Relaxed structures from a DFT study of an ordered monolayer of the sulfonic acid C8H18O3S (R-SO3H → RSO3* + ½ H2, R = octyl) on bare TiN(100)

They can include metastable forms, forms that only their symmetry keeps from distorting, and reference structures, such as a clean host or a free molecule. Many lattices were held, and may come from another functional. Learned potentials proposed many of the starting structures, and made any amorphous part.

A slab (16 C, 34 H, 20 N, 6 O, 2 S and 20 Ti atoms), relaxed in rev-vdW-DF2 with the first 20 atoms held:
98
Lattice="5.7992 3.3138 0 -3.3138 5.7992 0 0 0 36" pbc="T T F"
N 0 0 1
Ti -0.414 2.071 1
N 1.657 2.485 1
Ti 3.728 2.9 1
N -0.828 4.142 1
Ti 1.243 4.556 1
N 3.314 4.971 1
Ti -1.243 6.213 1
N 0.828 6.628 1
Ti 2.9 7.042 1
Ti 0 0 3.112
N -0.414 2.071 3.112
Ti 1.657 2.485 3.112
N 3.728 2.9 3.112
Ti -0.828 4.142 3.112
N 1.243 4.557 3.112
Ti 3.314 4.971 3.112
N -1.243 6.213 3.112
Ti 0.828 6.628 3.112
N 2.9 7.042 3.112
Ti -0.393 2.066 5.224
Ti 3.727 2.878 5.226
Ti 1.218 4.563 5.234
N 3.312 4.972 5.245
Ti -1.241 6.212 5.241
Ti 2.905 7.065 5.235
N -0.001 0.002 5.258
N 1.659 2.488 5.251
N -0.831 4.14 5.266
N 0.832 6.626 5.269
Ti 3.308 4.97 7.229
N -0.432 2.052 7.294
N 3.714 2.924 7.301
N 1.255 4.574 7.33
N 2.913 7.026 7.33
Ti 1.649 2.477 7.353
Ti -0.814 4.14 7.385
Ti -3.308 5.791 7.371
N -1.239 6.209 7.35
Ti 0.827 6.65 7.395
O 1.429 2.497 9.379
O 2.414 8.931 9.431
O -0.606 3.901 9.465
O 0.868 7.008 9.454
S 0.639 3.469 10.201
S 1.516 8.072 10.281
O 1.432 4.567 10.686
H 3.053 6.405 10.829
O 3.909 3.072 11.059
H -0.701 1.81 11.186
C 2.595 7.214 11.415
C 0.046 2.518 11.58
H 1.618 1.045 11.657
H -2.426 4.635 11.68
H -0.461 3.255 12.224
C 1.166 1.797 12.328
H 0.929 6.165 12.302
H 1.972 2.505 12.585
C 1.844 6.678 12.636
H 3.078 4.914 12.708
H -0.289 0.537 13.318
H 1.533 7.519 13.28
C 2.724 5.692 13.407
C 0.598 1.14 13.589
H -1.334 5.272 13.665
H 3.624 6.216 13.785
H 1.129 4.47 14.213
H 0.225 1.929 14.272
C -1.716 6.062 14.342
H 3.289 3.269 14.61
C 2.02 5.015 14.583
H -0.832 6.662 14.63
C 2.948 4.048 15.32
H 1.639 5.779 15.29
H 2.557 8.166 15.277
H 3.862 4.591 15.629
C -2.339 5.415 15.58
H -1.02 3.7 15.667
H 0.614 0.413 16.26
H 1.413 2.832 16.251
C -1.406 4.482 16.351
C 2.329 3.379 16.547
H 0.293 7.437 16.531
H -0.517 5.043 16.699
C 3.293 2.421 17.247
H 2.825 6.569 17.191
H 1.998 4.157 17.264
H 4.215 2.969 17.515
C -2.087 3.811 17.547
H -0.778 2.069 17.657
H -2.472 4.591 18.23
H 1.791 1.2 18.262
C -1.162 2.868 18.314
C 2.707 1.767 18.498
H -0.289 3.408 18.718
H 0.11 6.868 18.961
H 4.118 5.699 19.158
H 2.441 2.525 19.253

A slab (16 C, 34 H, 20 N, 6 O, 2 S and 20 Ti atoms), relaxed in rev-vdW-DF2 with the first 20 atoms held:
98
Lattice="0 10.77 0 -4.1423 -0.8285 0 0 0 36" pbc="T T F"
Ti -2.071 -0.414 1
N 0 0 1
N -2.485 1.657 1
Ti -0.414 2.071 1
Ti -2.9 3.728 1
N -0.828 4.142 1
N -3.314 5.799 1
Ti -1.243 6.213 1
Ti -3.728 7.87 1
N -1.657 8.285 1
N -2.071 -0.414 3.112
Ti 0 0 3.112
Ti -2.485 1.657 3.112
N -0.414 2.071 3.112
N -2.9 3.728 3.112
Ti -0.828 4.142 3.112
Ti -3.314 5.799 3.112
N -1.243 6.214 3.112
N -3.728 7.87 3.112
Ti -1.657 8.285 3.112
Ti -2.074 -0.413 5.225
N -0.003 -0.001 5.236
Ti -0.423 2.091 5.222
Ti -2.898 3.736 5.25
Ti -1.235 6.208 5.244
Ti -3.724 7.847 5.219
N -1.656 8.281 5.248
N -2.49 1.661 5.252
N -0.827 4.148 5.27
N -3.308 5.795 5.276
Ti -0.006 10.766 7.228
N -2.079 -0.414 7.338
N -0.429 2.044 7.296
N -2.886 3.741 7.336
N -1.22 6.209 7.325
N -3.745 7.89 7.294
Ti -2.493 1.644 7.354
Ti -0.817 4.133 7.384
Ti -3.302 5.816 7.404
Ti -1.658 8.298 7.352
O -2.729 1.671 9.406
O -1.775 8.166 9.367
O -0.636 3.877 9.456
O -3.182 6.146 9.477
S -3.714 2.398 10.285
S -2.65 7.326 10.251
H -0.765 1.219 10.576
H -0.904 5.961 10.944
O -3.663 8.134 10.896
O -3.084 3.331 11.192
C -0.318 1.944 11.273
C -1.568 6.651 11.489
H -2.708 -0.096 11.649
H -1.134 2.458 11.805
H -0.977 7.518 11.825
C -3.462 0.466 12.226
H -3.002 5.215 12.203
C -2.315 5.959 12.624
H -0.587 10.358 12.611
H -2.936 1.248 12.801
H -0.602 4.686 12.944
C -0.032 0.343 13.193
H -2.916 6.697 13.184
H -2.448 9.042 13.542
C -1.327 5.249 13.557
H -0.778 0.911 13.782
H -2.572 3.539 13.952
H -0.734 5.999 14.115
C -3.21 9.576 14.141
C -1.995 4.282 14.533
H -0.283 8.649 14.48
H -2.658 -0.442 14.737
H -0.23 3.066 14.796
C -3.901 8.589 15.081
H -2.732 4.82 15.158
C -0.993 3.557 15.431
H -2.152 7.386 15.495
H -0.55 9.943 15.648
H -2.173 1.773 15.739
H -0.44 4.298 16.041
C -2.949 7.904 16.061
C -1.625 2.514 16.352
H -0.023 6.977 16.383
H -3.987 0.49 16.585
H -2.436 8.674 16.668
H -2.386 3 16.991
C -3.639 6.907 16.992
C -0.608 1.788 17.232
H -1.901 5.655 17.425
H -1.757 -0.04 17.565
H -0.285 8.26 17.562
H -0.066 2.531 17.845
C -2.689 6.208 17.963
C -1.218 0.727 18.147
H -3.228 5.487 18.601
H -2.189 6.934 18.625
H -0.442 0.213 18.737
H -1.94 1.171 18.852

A slab (16 C, 34 H, 20 N, 6 O, 2 S and 20 Ti atoms), relaxed in rev-vdW-DF2 with the first 20 atoms held:
98
Lattice="5.7992 3.3138 0 -3.3138 5.7992 0 0 0 36" pbc="T T F"
N 0 0 1
Ti -0.414 2.071 1
N 1.657 2.485 1
Ti 3.728 2.9 1
N -0.828 4.142 1
Ti 1.243 4.556 1
N 3.314 4.971 1
Ti -1.243 6.213 1
N 0.828 6.628 1
Ti 2.9 7.042 1
Ti 0 0 3.112
N -0.414 2.071 3.112
Ti 1.657 2.485 3.112
N 3.728 2.9 3.112
Ti -0.828 4.142 3.112
N 1.243 4.557 3.112
Ti 3.314 4.971 3.112
N -1.243 6.213 3.112
Ti 0.828 6.628 3.112
N 2.9 7.042 3.112
Ti -0.422 2.067 5.238
N 1.652 2.486 5.227
Ti 3.734 2.905 5.215
Ti 1.237 4.562 5.238
Ti -1.247 6.206 5.228
N -0.829 4.14 5.258
N 3.309 4.971 5.274
N -3.311 5.797 5.269
N 0.83 6.63 5.271
Ti 2.906 7.041 5.252
N 3.731 2.9 7.227
Ti 1.599 2.484 7.292
N 1.238 4.576 7.328
N -1.23 6.227 7.298
Ti 0.818 6.669 7.338
N -0.423 2.057 7.354
Ti -0.824 4.137 7.37
Ti 3.322 4.929 7.374
Ti -3.261 5.792 7.388
N 2.892 7.021 7.363
O 1.623 2.573 9.34
O -0.875 4.254 9.421
O -2.879 5.684 9.528
O 3.403 4.238 9.553
O 0.584 7.558 9.639
S 2.958 2.86 9.937
S -1.842 4.966 10.322
H 2.393 6.533 10.601
C 3.168 6.967 11.25
O -1.169 5.803 11.296
H 3.964 6.22 11.4
H 0.674 2.147 11.464
C 2.683 2.886 11.713
H 0.742 3.841 11.993
H 3.186 1.978 12.065
C 1.208 2.849 12.122
H 3.211 3.778 12.086
H 1.967 8.365 12.383
H 0.976 6.05 12.639
C 2.602 7.482 12.57
H -2.37 4.521 13.209
C 1.797 6.402 13.292
H -0.879 1.54 13.395
H 2.445 5.522 13.471
H 1.623 1.382 13.632
C 1.112 2.361 13.569
C -0.315 2.197 14.087
H -0.834 3.174 14.085
H 1.663 3.048 14.242
H 0.606 7.778 14.471
H -0.451 5.509 14.65
C 1.223 6.872 14.629
C 0.384 5.797 15.318
H 2.05 7.184 15.298
H 3.442 4.12 15.439
H 0.998 4.885 15.447
H 0.155 0.61 15.472
C -0.342 1.599 15.494
C 4.062 4.762 16.096
H 3.563 5.75 16.12
H 0.271 2.233 16.164
H -0.789 7.132 16.554
H -1.876 4.894 16.708
C -0.173 6.221 16.675
H 0.665 6.508 17.341
H -0.41 4.203 17.412
C -1.007 5.132 17.351
H 4.557 3.174 17.475
H 2.023 3.448 17.509
C 4.081 4.172 17.507
C 2.692 4.064 18.133
H 4.727 4.799 18.149
H 2.227 5.059 18.234
C -1.487 5.526 18.746
H -2.077 6.456 18.715
H 2.729 3.605 19.133
H -2.118 4.743 19.197
H -0.632 5.699 19.421

A slab (8 C, 17 H, 12 N, 3 O, 1 S and 12 Ti atoms), relaxed in rev-vdW-DF2 with the first 12 atoms held:
53
Lattice="-3.3138 5.7992 0 -4.1423 -0.8285 0 0 0 36" pbc="T T F"
Ti -2.071 -0.414 1
N 0 0 1
Ti -4.557 1.243 1
N -2.485 1.657 1
N -4.971 3.314 1
Ti -2.9 3.728 1
N -2.071 -0.414 3.112
Ti 0 0 3.112
N -4.557 1.243 3.112
Ti -2.485 1.657 3.112
Ti -4.971 3.314 3.112
N -2.9 3.728 3.112
Ti -4.563 1.262 5.233
Ti -2.895 3.708 5.234
Ti -5.384 5.384 5.248
N 0 0 5.251
N -2.486 1.651 5.262
N -4.972 3.318 5.264
Ti -7.454 4.969 7.249
N -4.567 1.224 7.319
N -2.887 3.746 7.321
N -2.07 -0.414 7.376
Ti -2.489 1.658 7.375
Ti -4.966 3.314 7.381
O -2.705 1.795 9.431
O -4.758 3.165 9.445
S -3.667 2.582 10.29
H -4.931 0.657 10.667
O -3.027 3.578 11.118
C -4.388 1.338 11.341
H -2.611 0.118 11.496
H -5.128 1.876 11.955
C -3.339 0.601 12.171
H -3.748 5.48 12.401
H -2.784 1.32 12.799
C -3.989 -0.475 13.046
H -5.529 4.101 13.097
H -0.556 0.823 13.753
H -3.283 3.498 13.842
C -6.277 4.489 13.813
H -5.721 5.134 14.52
C -2.758 4.145 14.569
H -5.091 2.134 14.668
H -2.867 1.47 15.308
H -3.534 4.518 15.263
C -5.887 2.483 15.353
C -2.368 2.109 16.06
H -5.38 3.126 16.098
H -0.564 0.882 16.219
H -3.171 2.461 16.731
C -1.374 1.267 16.86
H -1.87 0.401 17.329
H -5.047 1.032 17.663

A slab (8 C, 17 H, 12 N, 3 O, 1 S and 12 Ti atoms), relaxed in rev-vdW-DF2 with the first 12 atoms held:
53
Lattice="-3.3138 5.7992 0 -4.1423 -0.8285 0 0 0 36" pbc="T T F"
Ti -2.071 -0.414 1
N 0 0 1
Ti -4.557 1.243 1
N -2.485 1.657 1
N -4.971 3.314 1
Ti -2.9 3.728 1
N -2.071 -0.414 3.112
Ti 0 0 3.112
N -4.557 1.243 3.112
Ti -2.485 1.657 3.112
Ti -4.971 3.314 3.112
N -2.9 3.728 3.112
Ti -4.561 1.261 5.23
Ti -2.897 3.711 5.235
Ti -5.385 5.381 5.247
N -2.486 1.651 5.252
N -4.972 3.318 5.267
N -3.315 5.798 5.253
Ti -0.003 -0.001 7.256
N -4.567 1.225 7.311
N -2.895 3.747 7.319
Ti -2.489 1.653 7.355
Ti -4.969 3.313 7.383
N -5.386 5.38 7.378
O -2.665 1.829 9.378
O -4.752 3.108 9.501
S -3.869 2.114 10.209
O -4.51 0.893 10.647
H -6.442 3.89 10.998
H -4.002 4.947 11.432
C -3.293 2.914 11.705
C -3.076 4.422 11.722
H -2.368 2.358 11.936
H -4.056 2.626 12.447
H -2.515 0.062 12.72
H -4.223 0.213 13.131
C -6.811 3.98 13.152
C -3.297 -0.327 13.399
H -5.881 3.441 13.424
H -3.439 4.433 13.855
H -1.961 1.878 14.515
C -2.924 -0.032 14.854
H -3.683 1.994 14.9
H -5.302 5.232 15.11
C -2.752 1.454 15.164
H -3.702 -0.454 15.521
H -5.575 2.831 16.291
C -2.406 1.735 16.627
H -3.154 3.784 16.709
H -1.481 1.189 16.891
C -2.227 3.225 16.92
H -3.2 1.319 17.275
H -1.958 3.408 17.972

A slab (8 C, 17 H, 12 N, 3 O, 1 S and 12 Ti atoms), relaxed in rev-vdW-DF2 with the first 12 atoms held:
53
Lattice="-3.3138 5.7992 0 -4.1423 -0.8285 0 0 0 36" pbc="T T F"
Ti -2.071 -0.414 1
N 0 0 1
Ti -4.557 1.243 1
N -2.485 1.657 1
N -4.971 3.314 1
Ti -2.9 3.728 1
N -2.071 -0.414 3.112
Ti 0 0 3.112
N -4.557 1.243 3.112
Ti -2.485 1.657 3.112
Ti -4.971 3.314 3.112
N -2.9 3.728 3.112
Ti -4.557 1.247 5.246
Ti -2.906 3.744 5.233
Ti -5.38 5.365 5.23
N -4.143 -0.823 5.252
N -2.486 1.657 5.252
N -4.972 3.309 5.265
N -2.062 -0.398 7.312
Ti -2.484 1.657 7.255
N -2.907 3.708 7.318
Ti -4.142 -0.827 7.355
N -4.558 1.246 7.376
Ti -4.977 3.313 7.38
O -7.28 4.797 9.378
O -5.199 3.509 9.499
S -6.079 4.502 10.211
O -2.12 -0.082 10.658
H -3.531 2.734 10.989
H -1.83 2.486 11.413
C -2.749 3.019 11.711
C -6.662 3.696 11.701
H -3.439 5.087 11.935
H -5.896 3.974 12.444
H -4.209 0.788 12.697
H -2.505 0.572 13.091
C -3.154 2.629 13.141
C -3.408 1.142 13.374
H -4.061 3.199 13.43
H -2.363 2.967 13.839
H -3.981 5.6 14.473
C -3.779 0.845 14.828
H -6.405 4.593 14.849
C -4.001 -0.637 15.123
H -4.693 1.41 15.099
H -2.98 1.23 15.492
H -4.527 3.798 16.242
H -2.803 3.645 16.643
C -3.521 5.705 16.585
H -1.124 0.463 16.854
C -3.72 4.216 16.867
H -3.548 -0.523 17.233
H -3.982 4.029 17.921

A slab (16 C, 34 H, 28 N, 6 O, 2 S and 28 Ti atoms), relaxed in rev-vdW-DF2 with the first 28 atoms held:
114
Lattice="-5.7992 7.4561 0 -5.7992 -3.3138 0 0 0 36" pbc="T T F"
Ti -6.214 -1.243 1
N -4.142 -0.829 1
Ti -2.071 -0.414 1
N 0 0 1
N -6.628 0.828 1
Ti -4.557 1.243 1
N -2.485 1.657 1
N -9.113 2.485 1
Ti -7.042 2.9 1
N -4.971 3.314 1
Ti -2.9 3.728 1
Ti -9.527 4.556 1
N -7.456 4.971 1
Ti -5.385 5.385 1
N -6.214 -1.243 3.112
Ti -4.142 -0.829 3.112
N -2.071 -0.414 3.112
Ti 0 0 3.112
Ti -6.628 0.828 3.112
N -4.557 1.243 3.112
Ti -2.485 1.657 3.112
Ti -9.113 2.485 3.112
N -7.042 2.9 3.112
Ti -4.971 3.314 3.112
N -2.9 3.728 3.112
N -9.527 4.557 3.112
Ti -7.456 4.971 3.112
N -5.385 5.385 3.112
N -5.799 -3.312 5.248
Ti -6.195 -1.229 5.235
Ti -2.088 -0.43 5.219
Ti -8.681 0.433 5.211
Ti -4.574 1.227 5.235
N -2.485 1.657 5.244
Ti -7.058 2.9 5.236
Ti -9.508 4.561 5.236
Ti -5.387 5.384 5.234
N -4.142 -0.83 5.262
N -6.627 0.832 5.261
N -9.119 2.489 5.255
N -4.971 3.311 5.251
N -7.45 4.971 5.265
Ti -2.491 1.658 7.236
Ti -4.976 3.311 7.249
Ti -11.596 4.141 7.241
N -2.056 -0.389 7.308
N -7.031 2.911 7.337
N -2.909 3.707 7.272
N -9.536 4.542 7.34
N -6.219 -1.256 7.366
Ti -4.141 -0.823 7.374
Ti -6.62 0.817 7.368
N -4.553 1.254 7.373
Ti -9.112 2.481 7.358
Ti -7.456 4.982 7.376
N -5.388 5.384 7.359
O -8.978 2.201 9.407
O -3.892 -0.877 9.456
O -6.921 0.832 9.462
O -7.599 5.255 9.49
S -8.259 1.084 10.097
O -3.269 3.193 10.236
S -8.803 5.691 10.276
H -1.729 1.021 10.496
H -6.823 3.437 10.858
O -9.514 4.599 10.907
H -0.42 -0.046 11.082
C -1.406 0.381 11.336
H -5.776 2.176 11.525
C -2.421 -0.724 11.604
C -7.898 1.759 11.702
C -6.717 2.726 11.695
H -5.9 -0.446 11.901
H -3.361 -0.303 11.997
H -8.831 2.27 11.986
H -5.509 5.152 12.253
H -7.738 0.898 12.368
H -7.834 6.019 12.352
C -1.326 1.221 12.625
H -5.003 -1.752 12.678
H -2.267 1.795 12.723
C -5.927 -1.154 12.753
C -6.674 3.492 13.017
H -4.553 3.902 13.056
H -7.628 4.039 13.141
C -5.503 4.467 13.124
H -1.306 0.531 13.494
H -4.713 1.285 13.503
H -10.142 3.62 13.721
H -6.629 2.779 13.863
C -5.946 -0.402 14.088
H -3.817 -0.048 14.24
H -6.885 0.179 14.182
C -4.757 0.531 14.313
C -5.541 5.272 14.423
H -6.494 5.835 14.475
H -9.221 2.372 14.576
C -10.176 2.933 14.59
H -5.981 -1.142 14.912
H -3.532 2.932 15.105
H -9.047 5.424 15.189
H -5.559 4.575 15.284
C -4.79 1.239 15.668
H -5.728 1.821 15.755
H -2.645 1.587 15.853
C -3.588 2.157 15.888
C -10.259 3.749 15.881
H -11.218 4.3 15.897
C -9.097 4.728 16.043
H -8.133 4.194 16.088
H -4.831 0.478 16.47
H -10.29 3.059 16.745
H -3.636 2.669 16.862
H -9.191 5.33 16.961

A slab (16 C, 34 H, 28 N, 6 O, 2 S and 28 Ti atoms), relaxed in rev-vdW-DF2 with the first 28 atoms held:
114
Lattice="-5.7992 7.4561 0 -5.7992 -3.3138 0 0 0 36" pbc="T T F"
Ti -6.214 -1.243 1
N -4.142 -0.829 1
Ti -2.071 -0.414 1
N 0 0 1
N -6.628 0.828 1
Ti -4.557 1.243 1
N -2.485 1.657 1
N -9.113 2.485 1
Ti -7.042 2.9 1
N -4.971 3.314 1
Ti -2.9 3.728 1
Ti -9.527 4.556 1
N -7.456 4.971 1
Ti -5.385 5.385 1
N -6.214 -1.243 3.112
Ti -4.142 -0.829 3.112
N -2.071 -0.414 3.112
Ti 0 0 3.112
Ti -6.628 0.828 3.112
N -4.557 1.243 3.112
Ti -2.485 1.657 3.112
Ti -9.113 2.485 3.112
N -7.042 2.9 3.112
Ti -4.971 3.314 3.112
N -2.9 3.728 3.112
N -9.527 4.557 3.112
Ti -7.456 4.971 3.112
N -5.385 5.385 3.112
Ti -6.212 -1.228 5.248
Ti -2.09 -0.408 5.241
Ti -4.553 1.231 5.248
N -9.117 2.485 5.237
Ti -7.023 2.895 5.193
N -4.962 3.311 5.24
Ti -2.897 3.706 5.227
Ti -9.515 4.584 5.233
Ti -5.403 5.374 5.228
N -4.147 -0.826 5.271
N -0.002 0.003 5.251
N -6.628 0.828 5.271
N -2.481 1.655 5.267
N -7.458 4.972 5.263
Ti -9.134 2.483 7.223
N -7.044 2.906 7.197
Ti -11.594 4.142 7.239
N -2.044 -0.432 7.335
N -4.574 1.245 7.315
Ti -4.938 3.329 7.317
Ti -7.454 4.929 7.342
N -6.214 -1.239 7.391
Ti -4.138 -0.83 7.387
N -8.705 0.427 7.354
Ti -6.652 0.856 7.354
Ti -2.485 1.665 7.379
N -9.532 4.542 7.371
N -5.382 5.398 7.367
O -2.698 1.494 9.444
O -5.147 3.276 9.435
O -3.884 -0.685 9.495
O -6.981 1.625 9.518
O -7.453 4.104 9.564
S -6.527 2.986 9.923
S -3.24 0.397 10.305
H -6.958 6.749 10.252
C -1.767 -0.279 11.069
H -6.6 -1.66 11.152
O -4.102 0.874 11.365
H -2.106 -1.107 11.714
C -6.475 2.94 11.697
H -5.636 4.952 11.65
C -1.043 0.826 11.842
H -3.652 3.47 11.841
H -10.629 4.157 11.772
H -6.047 1.954 11.932
H -7.539 2.952 11.98
C -5.673 4.083 12.33
C -5.56 -2.957 12.534
H -1.736 1.237 12.599
H -4.758 -0.959 12.729
C -4.26 3.665 12.742
H -9.218 2.319 13.091
H -6.225 4.42 13.226
H -5.775 6.941 13.18
H -7.375 0.594 13.322
H -4.318 2.699 13.277
H -8.707 4.878 13.334
C -4.942 -1.837 13.373
C -9.367 1.371 13.641
H -5.681 -1.51 14.129
C -9.446 5.228 14.084
H -2.86 -0.216 14.228
C -8.029 0.86 14.174
H -4.228 4.941 14.495
H -7.186 2.819 14.557
H -8.2 -0.086 14.726
H -5.323 1.122 14.656
H -9.63 4.363 14.751
C -3.042 -1.081 14.896
H -6.801 5.656 14.886
C -7.308 1.853 15.084
C -5.937 1.359 15.545
H -3.786 -0.735 15.639
C -7.546 6.011 15.622
H -0.952 0.582 15.749
H -5.05 3.32 15.897
H -7.941 2.073 15.967
H -6.06 0.403 16.089
H -7.733 5.156 16.299
C -1.159 -0.275 16.412
C -5.198 2.364 16.427
H -4.205 1.991 16.725
H -6.013 6.905 16.907
H -1.86 0.069 17.19
H -5.767 2.581 17.346

A slab (16 C, 34 H, 28 N, 6 O, 2 S and 28 Ti atoms), relaxed in rev-vdW-DF2 with the first 28 atoms held:
114
Lattice="-5.7992 7.4561 0 -5.7992 -3.3138 0 0 0 36" pbc="T T F"
Ti -6.214 -1.243 1
N -4.142 -0.829 1
Ti -2.071 -0.414 1
N 0 0 1
N -6.628 0.828 1
Ti -4.557 1.243 1
N -2.485 1.657 1
N -9.113 2.485 1
Ti -7.042 2.9 1
N -4.971 3.314 1
Ti -2.9 3.728 1
Ti -9.527 4.556 1
N -7.456 4.971 1
Ti -5.385 5.385 1
N -6.214 -1.243 3.112
Ti -4.142 -0.829 3.112
N -2.071 -0.414 3.112
Ti 0 0 3.112
Ti -6.628 0.828 3.112
N -4.557 1.243 3.112
Ti -2.485 1.657 3.112
Ti -9.113 2.485 3.112
N -7.042 2.9 3.112
Ti -4.971 3.314 3.112
N -2.9 3.728 3.112
N -9.527 4.557 3.112
Ti -7.456 4.971 3.112
N -5.385 5.385 3.112
Ti -6.218 -1.228 5.229
N -4.152 -0.829 5.246
Ti -2.09 -0.412 5.188
Ti -7.035 2.891 5.219
N -11.593 4.14 5.238
Ti -9.508 4.557 5.236
Ti -5.38 5.365 5.244
N -6.631 0.825 5.251
Ti -4.561 1.25 5.254
N -2.49 1.659 5.269
N -9.111 2.483 5.274
N -4.967 3.312 5.279
Ti -2.903 3.726 5.258
N -7.45 4.973 5.254
N -2.076 -0.409 7.195
N -7.045 2.907 7.234
Ti -11.571 4.145 7.226
Ti -4.177 -0.843 7.323
Ti -6.625 0.782 7.335
Ti -2.48 1.626 7.343
Ti -9.085 2.503 7.337
Ti -7.461 5.029 7.328
N -6.214 -1.262 7.367
N -4.556 1.239 7.358
Ti -4.996 3.322 7.375
N -2.913 3.716 7.391
N -9.522 4.554 7.363
N -5.373 5.401 7.37
O -3.94 -0.859 9.528
O -6.632 0.973 9.468
O -5.719 3.256 9.548
O -7.407 5.807 9.451
O -2.144 0.816 9.589
O -8.217 2.839 9.685
S -2.534 -0.58 9.921
S -6.843 2.366 9.959
H -4.679 1.62 11.309
H -6.039 6.528 11.391
C -2.361 -0.714 11.696
C -6.705 2.273 11.735
H -0.744 0.703 11.85
H -8.423 5.697 11.933
H -7.482 1.553 12.034
C -0.915 -0.367 12.062
H -7 3.273 12.094
H -3.098 -0.038 12.156
C -5.291 1.876 12.191
H -4.502 3.883 12.378
H -2.54 2.41 12.592
H -5.358 0.958 12.8
C -4.587 2.97 12.999
H -10.024 3.338 13.054
H -4.764 -2.508 13.544
C -3.203 2.524 13.473
C -6.332 6.778 13.508
H -6.46 5.697 13.709
C -10.679 3.87 13.773
H -3.287 1.516 13.926
H -5.209 3.241 13.875
H -6.36 -0.602 14.04
H -8.242 1.155 14.068
H -1.203 -0.147 14.212
C -8.342 0.137 14.493
H -8.086 3.552 14.712
C -6.968 -0.37 14.937
C -10.195 3.606 15.196
H -8.679 5.149 15.185
H -4.209 -0.154 15.339
H -6.083 1.568 15.286
H -10.274 2.526 15.422
H -3.201 3.557 15.378
C -8.757 4.071 15.426
H -7.09 -1.333 15.472
C -6.196 0.607 15.823
H -10.864 4.119 15.914
C -4.819 0.082 16.229
H -6.125 3.831 16.362
H -6.79 0.833 16.728
H -4.905 -0.844 16.821
H -4.262 0.817 16.832
C -8.252 3.837 16.849
H -6.745 5.414 16.876
H -8.317 2.758 17.084
C -6.82 4.329 17.058
H -8.927 4.346 17.562
H -6.465 4.134 18.082
